Simulation summary

Compound; Space group; Method; Volume [Å³ per atom]
Sr3ZnTiN4; P4/nmm, #129; r2SCAN; 17.0
LiZnVO4; I212121, #24; r2SCAN; 11.8
CuHBr2F; Pnma; PBEsol; 19.3
ZrAu; Pm-3m, #221; PBE; 20.2